Calculated properties

NiSn2 (I4/mcm) / revTPSS / average DOS within approximately ±0.4 eV of the Fermi level: 0.456 states/eV per atom
Mg2Ni3In (P63/mmc), neutral In vacancy, 36-atom cell / hybrid DFT (HSE06) / average DOS within approximately ±0.4 eV of the Fermi level: 0.451 states/eV per atom